Calculations on the reaction TiCpNCl3* → TiCpNCl2* + Cl* on N/Ti-terminated TiN(100) with r2SCAN+rVV10//rev-vdW-DF2 (remark: this method puts whole depositions too far uphill) yield a reaction energy (each species adsorbed separately) of -0.02 eV.